Simulation summary

compound; space group; method; result
Ti13S24; P-1, triclinic; HSE06; calculated energy band gap 0.00 eV
Mg17PdGa11; Cm, monoclinic; r²SCAN; average volume per atom 18.9 Å³/atom
Pt3CuSi5; C2/c, monoclinic; r²SCAN; "plasma energy ħω_p 4.62 eV; r.m.s. Fermi speed 6.97 ×10⁵ m/s; ρ·λ 17.4 ×10⁻¹⁶ Ω m²; minimum unscreened plasma frequency 4.36 eV; highest plasma frequency ω_p in any direction 4.88 eV; ρ × λ (best axis) 16.4 ×10⁻¹⁶ Ω m²"
AgGe3Te4; Imm2, orthorhombic; r2SCAN+rVV10; heat of formation -0.04 eV/atom
KBeTiTe3; P21/m, monoclinic; HSE06; calculated E_g (direct) 0.78 eV
Ti2Mn2RuIrSi2; P-4m2, tetragonal; r²SCAN; "optical absorption per unit volume of a small spherical particle in water between 400 and 700 nm 5.6 μm²/μm³; optical absorption per unit volume of a small spherical particle in water between 700 and 1350 nm 0.88 μm²/μm³"
NaZnSbSe3; P21/m, monoclinic; r2SCAN+rVV10; "electric field gradient V_zz at Na 0.22 ×10²¹ V/m²; η of the EFG at Na 0.73; Na quadrupolar coupling magnitude 0.563 MHz; highest Na NQR frequency 0.306 MHz; electric field gradient V_zz at Zn 0.95 ×10²¹ V/m²; η of the EFG at Zn 0.36"
Li3Sc(BO3)2; P21/c; r2SCAN shifted to the HSE06 gap; "n_∞ 1.67; high-frequency dielectric constant ε_∞ 2.80; n at 589 nm 1.69; optical anisotropy Δn in the long-wavelength limit 0.033; birefringence at a wavelength of 589 nm 0.034; V_d 58"
Sc6FeTe2; P-62m, hexagonal; r²SCAN; m(Fe) 2.39 μ_B
CaLaCu; I4mm, tetragonal; r2SCAN+rVV10; "interband part of Im ε(ω) at a photon energy of 3 eV 6.6; interband part of Im ε(ω) at a photon energy of 5 eV 5.6"
Zr4CuAg; P4/mmm, tetragonal; r²SCAN; "shear elastic modulus 45.2 GPa; tensile modulus 119 GPa; Poisson ratio 0.32; crystallographic density D_x 7.31 g/cm^3; bulk modulus B 110 GPa; universal elastic anisotropy (A_U) 1.0"
Ac3Al4Si6; P-3m1, trigonal; r²SCAN; "number of electrons in occupied 6d states per Ac atom 2.3; centroid of the occupied Ac 6d PDOS (E_F = 0) -3.06 eV; number of electrons in occupied 5f states per Ac atom 0.4; centroid of the occupied Ac 5f PDOS (E_F = 0) -3.43 eV; number of electrons in occupied 3p states per Al atom 1.9; centroid of the occupied Al 3p PDOS (E_F = 0) -4.76 eV"
Rb3AgNp2S6; C2/m, monoclinic; r2SCAN+rVV10; heat of formation -1.54 eV/atom
VFe14Co; Cmmm, orthorhombic; r²SCAN; density of states at the Fermi energy 0.55 per eV per atom
Ta4W3; I4/mmm, tetragonal; r²SCAN; average volume per atom 17.0 Å³/atom
KHg(CN)2I; Cmcm, orthorhombic; r2SCAN+rVV10; bulk modulus K 19 GPa